Calculated properties

loss of H⁺ from [Pd(OH)3(H2O)3]⁺ to give [Pd(OH)4(H2O)2] in water
functional: ωB97M-V/SMD//B3LYP-D4 with 12 explicit outer waters plus a DLPNO-CCSD(T) correction found without them
remark: the same calculation in ωB97M-V/SMD missed its lab check; the method's mean absolute error on like measurements is 1.9 log units
pK_a at 25 °C: 4.7

Si-H bond oxidation by Cl2 in aqueous solution (Si cluster model SiH(SiH3)2-H), single-step oxidation in 1 M etchant, 3 extra water molecules treated explicitly
functional: LC-ωPBE-D3(BJ)/SMD//B3LYP-D4
remark: this method missed its lab check; the change with temperature is unreliable
base-10 logarithm of the per-bond Eyring rate in s⁻¹ at 80 °C and an etchant concentration of 1 mol L⁻¹: 3.5

α-cristobalite SiO2(101) with 2.4 OSiMe3 and 2.4 OH per nm², C atom (in C6H10; bonded to 2 C, and to Si of the surface) of reacted 3-hexyne (turned into C7H13 (with CH3 from the slab, on Si)), coverage 0.61 per nm²
functional: PBEsol ΔSCF on r2SCAN+rVV10 geometries
remark: not checked against measurements; one of several forms of this termination; other products may be lower
core-level C 1s binding-energy shift (relative to C bonded to 2 C in gaseous hexyne): -1.56 eV

reaction NI(g) + e⁻ → N⁺(g) + I⁻(g) + e⁻
functional: PBE0-D3(BJ)//ωB97X-D3(BJ)
remark: not checked against measurements
thermochemical threshold at 0 K: 13.56 eV

gaseous V(OMe)3, name: trimethoxovanadium
functional: B2GP-PLYP-D3(BJ)//ωB97X-D3(BJ)
remark: the singlet is spin-contaminated, so the true gap may differ much
singlet–triplet electronic energy gap (E_S − E_T): 0.34 eV

Rh(111) with 9.1×10¹⁴ F/cm² on its terrace, etch step *RhF + *F → RhF2(g) (the Rh is an adatom, and takes F from the terrace), in-plane supercell area: 0.99 nm2
functional: r2SCAN+rVV10
remark: not checked against measurements; its electronic state is in doubt; r2SCAN+rVV10's magnetism here may be an artefact; the open-shell product is less sure
desorption energy (E_des) of the gas-phase product: 2.57 eV
desorption energy of the gas-phase product from its most stable adsorbed configuration found: 2.79 eV

clean TiN(100), reaction MoF6 → MoF5* + F* at a full inhibitor layer of acetic acid (bound by AcOH → C2H3O2* + ½ H2; 5.6 per nm²), 1.78 nm² supercell, gas pressure 10 Pa
functional: transition-state theory on r2SCAN+rVV10
remark: not checked against measurements; each molecule is taken to wait as the bound ion; from a constrained structure, not a true saddle; the adsorbed precursor is ionized, so this holds only at about one per cell; the inhibitors move aside, over an unknown barrier; the top may be a constrained point on the way into the layer; with estimated vibrations
Arrhenius E_a of the reaction from the adsorbed state at 400 °C: 1.25 eV
log10 of the prefactor of the reaction from the adsorbed state in s⁻¹ at 400 °C: 11.8
log10 k_fwd (k_fwd in s⁻¹, adsorbed reactant) at 400 °C: 2.4
lg(r_f / s⁻¹) per site, reverse reaction excluded, T = 400 °C: 2.3

amorphous Al2O3 with 7.2 OH per nm², reaction Hf(OtBu)4 → Hf(OtBu)3* + OtBu* (Hf(OtBu)4 = tetrakis(tert-butoxo)hafnium), 2.22 nm² cell, gas at 10 Pa
functional: transition-state theory on r2SCAN+rVV10
remark: this method missed its lab check on sticking probabilities; includes a surface proton's move; one patch of a glass that a learned potential made; the saddle may be that of another motion; the slab has a lower form; with estimated vibrations
log10 of the prefactor of the reaction from the adsorbed state in s⁻¹ at 250 °C: 14.5
log10 k_fwd (k_fwd in s⁻¹, adsorbed reactant) at 250 °C: 5.9

amorphous oxide with a metal composition of In:Ga:Zn = 2:1:3, Ga atom (neighbours O at 1.81, 1.84 and 1.86 Å; nearest metal Zn at 2.86 Å; 3.67 Å from the defect) with the most spin in its sphere at an O vacancy holding one H (charge 0; as H on metal; the missing O was bonded to 1 In and 3 Zn; nearest metals Zn at 1.9 Å, Zn at 2.2 Å, In at 2.2 Å, Zn at 2.4 Å and Zn at 3.2 Å)
functional: r²SCAN
remark: not checked against measurements; a learned potential made the glass; it may ionize in a larger cell; this method's Ga and In couplings were 30 to 70% too small in two measured radicals; the isotropic part lacks core polarization; this form is never the stable one in HSE06
Fermi contact term of the ⁶⁹Ga nucleus: 1538 MHz
smallest-magnitude ⁶⁹Ga A-tensor principal value: 1474 MHz
⁶⁹Ga hyperfine coupling A_yy (intermediate-magnitude principal value): 1479 MHz
principal ⁶⁹Ga hyperfine coupling constant of largest magnitude: 1659 MHz

gaseous SnHBr3⁺, doublet, cation of: tribromohydridotin
functional: ωB97X-D3(BJ)
lowest Hirshfeld spin population (N_α − N_β) on one Br atom: 0.00
maximum Hirshfeld atomic spin population for Br: 0.50

gaseous GeMe2(CF3)⁺, singlet, cation of: dimethyl(trifluoromethyl)germanium
functional: ωB97X-D3(BJ)
Ge Hirshfeld charge: 0.72 e
Hirshfeld group charge of each methyl ligand: 0.14 e
trifluoromethyl group charge (Hirshfeld): 0.01 e

disordered RuO2 layer on Ru(0001), with 3.8 OH per nm² (a model of ruthenium's native oxide), reaction SiMe2(NMe2)2 → SiC6H18N2(H)* (in which the surface's O-H bond parts, with what it took from the surface in brackets; SiMe2(NMe2)2 = bis(dimethylamino)dimethylsilane), 1.57 nm² cell, gas at 10 Pa
functional: transition-state theory on rev-vdW-DF2//r2SCAN+rVV10
remark: this method missed its lab check on sticking probabilities; includes a change of the surface's moments; includes a rearrangement of the surface; its electronic state is in doubt; no saddle was found; one patch of a glass that a learned potential made; the product can fall back, so it assumes a further step that takes 1 s
log10 of the net rate per site in s⁻¹ at 150 °C, for this reaction in the absence of competing ones: 0.9
log10 of the net rate per site in s⁻¹ at 250 °C, for this reaction in the absence of competing ones: -2.1
log10 of the net rate per site in s⁻¹ at 350 °C, for this reaction in the absence of competing ones: -4.2
log10 of the net rate per site in s⁻¹ at 450 °C, for this reaction in the absence of competing ones: -5.7